DFT results

## RuSi (Pm-3m), in tension along [111], other stresses relaxed
r²SCAN results
remark: past the first instability in r2SCAN
shortest Ru-Si distance (among the unstrained crystal's neighbours, at the highest stress): 2.47 Å
longest Ru-Si distance (among the unstrained crystal's neighbours, at the highest stress): 3.09 Å
shortest Ru-Ru distance (among the unstrained crystal's neighbours, at the highest stress): 3.05 Å
longest Ru-Ru distance (among the unstrained crystal's neighbours, at the highest stress): 3.05 Å
shortest Si-Si distance (among the unstrained crystal's neighbours, at the highest stress): 3.05 Å
longest Si-Si distance (among the unstrained crystal's neighbours, at the highest stress): 3.05 Å

## MnP-type NiSi (110) twin boundary with Ru in place of Si, 1.47 solute atoms per nm²
r²SCAN results
shortest Ru-Si distance: 2.30 Å
shortest Ru-Ni distance: 2.51 Å
Bader charge of the Ru solute: -0.55 e
expansion normal to the boundary, relative to the clean one: 0.00 Å

## Ru substituting for Co at the Σ11 (113)[1-10] symmetric tilt grain boundary in fluorite CoSi2, 2.13 solute atoms per nm²
r²SCAN results
shortest Ru-Si distance: 2.44 Å
shortest Ru-Co distance: 2.79 Å
expansion normal to the boundary, relative to the clean one: 0.07 Å